Computed values

Compound & System & Theory & Remark & Result \\
\hline
InP (space group F-43m) doped with 6.1×10²⁰ cm⁻³ Se occupying 3.12% of the P sublattice & neutral dopants in a periodic supercell, lattice constants fixed at the undoped r2SCAN+rVV10 values, without SOC & TASK on r2SCAN geometries & the same calculation in HSE06 missed its lab check; the sampled k-points may miss some valleys & Fermi level position with respect to the valence band edge (E_F − E_v) 2.540 eV; shift of the absorption edge to higher energy 0.802 eV; optical m* for n-type carriers 0.285 mₑ; bare free-carrier plasmon energy 1.72 eV \\
fcc Ni & vacancy-assisted diffusion of substitutional Ru on Ni sites, path: the lowest for long-range travel & RPBE & a rival form or path lies close; this method missed its lab check & migration energy E_m at ΔV/V_0 = -1.5% (hydrostatic) 1.341 eV; migration energy E_m at ΔV/V_0 = +1.5% (hydrostatic) 1.298 eV; minimum hopping barrier among orientations at ε_biaxial = -2% in the (111) plane 1.287 eV; minimum hopping barrier among orientations at ε_biaxial = +2% in the (111) plane 1.203 eV; migration energy at -1% strain under uniaxial stress along [100], most favorable orientation 1.286 eV; migration energy at +1% strain under uniaxial stress along [100], most favorable orientation 1.240 eV \\
aqueous Si–N hydrolysis of the Si(OH)3-NH2 cluster model of SiN_x with water as the attacking species & 4 additional explicit water molecules, pure water, associative mechanism & LC-ωPBE-D3(BJ)/SMD//B3LYP-D4 & this method missed its lab check; the change with temperature is unreliable; ωB97M-V's Si-N barriers are far below those from measured etch rates & log10 of the pseudo-first-order Eyring rate constant per bond in s⁻¹ at 80 °C in pure water 3.1; log10 of the pseudo-first-order Eyring rate constant per bond in s⁻¹ at 160 °C in pure water 2.9 \\
the aqueous cleavage of the Si-O bond of Si(CH3)(OH)2-OSiH3 (a cluster model of a low-k organosilicate) by water (helped by H2PO4⁻) & 3 further explicit waters, etchant at 1 mol/L, associative path & LC-ωPBE-D3(BJ)/SMD//B3LYP-D4 & this method missed its lab check; in ωB97M-V/SMD it lies below a neighboring minimum, so is no barrier from that side & ΔG‡(TS1) vs. separated reactants (Si–O formation + H transfer, 25 °C) 67.8 kJ mol⁻¹; relative Gibbs energy of TS2 (Si-O cleavage and H transfer, 25 °C, separated reactants = 0) 77.3 kJ mol⁻¹ \\
TS(CuI + H2 → CuH2I, gas-phase oxidative addition) & triplet channel & ωB97X-D3(BJ) & - & modulus of the imaginary frequency ω‡ 1271 cm-1; Hirshfeld charge of the first reactant fragment 0.18 e; net spin population on the first reactant fragment 1.38 \\
the gas-phase dissociation Ta(NH2)⁺ → Ta + NH2⁺ & - & ωB97M-V//ωB97X-D3(BJ) & not checked against measurements; a ground state's spin is unsure; an atom's spin-orbit lowering may be too small & E_diss at 0 K 7.96 eV \\
amorphous In-Ga-O with In:Ga = 3:1 & O atom (bonded to 2 In and 1 Ga at 1.81 to 2.24 Å), pristine, quenched model 2 & HSE06 on r2SCAN geometries & such values missed their lab check; a learned potential made the glass & electric quadrupole coupling constant C_Q of the O-17 nucleus 4.20 MHz \\
substitutional N on an O site near the amorphous Al2O3/amorphous InGaZn4O7 interface & depth in a-InGaZn4O7 = 6.4 Å, relative to interface 1 & DFT (r2SCAN) & one site in one model; the glass itself may hold the carrier; includes a wider rearrangement of the stack; the same calculation in HSE06 missed its lab check & thermodynamic charge-state transition energy (+3/+2) measured from the valence band top of amorphous InGaZn4O7 0.42 eV; thermodynamic charge-state transition energy (+2/+1) measured from the valence band top of amorphous InGaZn4O7 0.59 eV; thermodynamic charge-state transition energy (+2/-1) measured from the valence band top of amorphous InGaZn4O7 0.55 eV; thermodynamic charge-state transition energy (+1/-1) measured from the valence band top of amorphous InGaZn4O7 0.54 eV \\